Compound & System & Functional & Remark & Result \\
\hline
formation of [FeF₃(H₂O)₃]⁻ from [FeF₂(H₂O)₄] and F⁻ in water with release of H₂O & - & r2SCAN-D4/SMD//B3LYP-D4 with 12 explicit outer waters & the same calculation in ωB97M-V/SMD missed its lab check; the method's mean absolute error on like measurements is 1.9 log units & log10 of the association constant at 25 °C -1.4 \\
amorphous HfO₂ capacitor with TiN(001) electrodes and 5.2 excess O atoms per nm² & N vacancy (in the electrode's outer plane; nearest its centre are O at 0.1 Å, Ti at 2.2 Å and Ti at 2.2 Å) in a stack & PBEsol on r2SCAN geometries & atoms' shifts narrowly missed their lab check; one small model of the interface; the stack has a lower, rebuilt form; atoms move off their sites & initial-state contribution to the defect-induced O 1s binding-energy shift of an atom 2.5 Å from the defect's center 0.15 eV; initial-state contribution to the defect-induced O 1s binding-energy shift of an atom 2.6 Å from the defect's center 0.28 eV; defect-induced N 1s BE shift without final-state effects (one atom 2.9 Å from the defect center, 3rd highest signed value of the 3 site types there) 0.08 eV; initial-state N 1s binding-energy shift caused by the defect (mean over 2 atoms 2.9 Å from the defect's centre, the 2nd highest in value of 3 sorts there) 0.20 eV; initial-state contribution to the defect-induced N 1s binding-energy shift ΔEB of an individual atom 2.9 Å from the defect center (algebraically largest of 3 distinct shifts at that distance) 0.41 eV; initial-state ΔBE(N 1s) due to the defect (avg. of 2 atoms, lower ΔBE of 2 site types 3.0 Å from defect center) 0.12 eV \\